First-principles data

According to rVV10, Ag incorporated on the Se sublattice (site 2 of 2) in beta-selenium(IV) oxide in Pmc2_1 (site fraction 1/8) (remark: doubtful) has a total magnetic moment per cell of 0.111 μ_B and a largest on-site spin moment of 0.048 μ_B.
At the PET-OMat-S (machine-learned potential) level, Ir4CoAl5 in P4/mmm shows a Voigt–Reuss–Hill shear modulus of 114.9 GPa, a Young's modulus (Voigt–Reuss–Hill average) of 293.0 GPa, an elastic constant C11 of 353.8 GPa, an elastic constant C12 of 143.3 GPa, an elastic constant C13 of 154.1 GPa and an elastic constant C33 of 340.5 GPa.
At the rVV10 level, Sn incorporated on the Nb sublattice in NbVO5 (niobium vanadium oxide) in C2/m (site fraction 1/6) shows a substitutional energy of 6.10 eV.
According to DFT (r2SCAN), the double perovskite In2MnNiO6 (010) surface (t_film = 5.3 Å) has an electron affinity (EA) of 4.93 eV.
At the PET-OMat-S (machine-learned potential) level, a neutral B interstitial defect in CrNi3Te4 (chromium nickel telluride) in P-43m (32 atoms per supercell, pure elements as reference) shows an energy of formation of 1.20 eV.
At the PET-OMat-S+D3(BJ) (machine-learned potential) level, O5 Sb1 Sr1 V1 in P-1 shows a bulk modulus B of 38 GPa.
According to DFT-LDA, nickel rhodite (NiRh2O4) in I4_1/amd has an electronic density of states near the Fermi level (within about 0.4 eV) of 0.701 states/eV per atom, an electron spin polarization in an energy window around E_F of -52.04 % and a largest on-site spin moment of 1.229 μ_B.
At the HSE03 level, the (10-10) surface of CsSnBi in P63mc (4.0 Å film) shows a VBM depth below vacuum of 4.01 eV.
According to WC, a neutral Si vacancy defect in Ti3Cr2Si3 (titanium chromium silicide) in P6_3/mcm (supercell of 32 atoms) (remark: doubtful: the average over energy may be far from the value at the Fermi level itself, and can even change the other way) has an electronic density of states near the Fermi level (within about 0.4 eV) of 0.776 states/eV per atom.
According to DFT (PBEsol), the (010) facet of NbFeGe (niobium iron germanide) in Pnma (t_film = 7.6 Å) has a calculated electronic band gap of 0.00 eV.
At the DFT (r2SCAN) level, the ordered CdSe0.75Te0.25 (11-20) surface in R3m (t_film = 6.6 Å) shows an electron affinity (EA) of 3.93 eV.
At the DFT (r2SCAN) level, the (11-20) surface of Y2C in P-3m1 (3.5 Å film) shows an E_surf of 1.04 J/m2.